DFT results

Within DFT (PBEsol), rhombohedral Ca4MgIn3 (R-3m, rhombohedral) is found to have a bulk elastic modulus of 36 GPa. InGaAs2 (P3m1) (on the lattice of InGaP2) was studied in optB88-vdW (remark: without LO-TO splitting), where its highest optical phonon frequency at Γ equals 274 1/cm. Within v2-sregTM, cubic CdS (F-43m, cubic) is found to have a m_h* (harmonic average over directions) of 0.333 m_0. As measured, CdS (wurtzite, P63mc) has a hole mass of 0.8 m_e. triclinic C6H6Br2N2O (P-1, triclinic) was studied in HSE06+D3(BJ), where its computed energy gap equals 3.92 eV. Within PET-OMat-S (machine-learned potential), rhombohedral LaTlSeTe (R3m, rhombohedral) is found to have a bulk elastic modulus of 29 GPa. Within r2SCAN+D3(BJ), trigonal NbVI6 (P-31m, trigonal) (uniaxial strain ∥ [11-20]: +1.5%) is found to have a volume per atom of 36.4 Å³ per atom. Ca2NiPdO6 (R-3) (R-3 order with 100% unlike pairs) was studied in r2SCAN meta-GGA, where its electron band mass equals 5.04 m_0. Within DFT (PBEsol), tetragonal Ca2CrO4 (I4/mmm, tetragonal) (↑↓↑↓ spin stacking of (101) planes) is found to have a net magnetic moment μ of 0.00 μB per atom. Within vdW-DF-cx, rhombohedral BaCdZn2 (R3m, rhombohedral) is found to have a density of states within about 0.2 eV of the Fermi energy of 0.713 states/eV per atom and an average electron speed at the Fermi level of 4.308 10⁵ m/s. Within HSE03, ZrCr2MnO8 (Cm) is found to have a maximum local spin moment of 2.624 μB. Within r2SCAN meta-GGA, trigonal MgCd2HgTe4 (P3m1, trigonal) (P3m1 chemical order, 30% hetero-pairs) is found to have a computed energy gap of 0.74 eV. Sr2Ca2Ga3GeN4 (Pm) was studied in DFT-LDA (remark: doubtful: it includes the strain energy of another functional's geometry), where its formation energy per atom equals -1.06 eV/atom.